Within r2SCAN+rVV10, SiMe3Cl adsorbed on InP(100)-(2×2), ending in P dimers with one H each (molecular adsorption, coverage 0.72 nm⁻²) is found to have a shortest adsorbate-surface Cl(ads)···In(surf) contact (non-bonded) of 3.48 Å and a maximum change in Si–Cl bond length upon adsorption of 0.026 Å.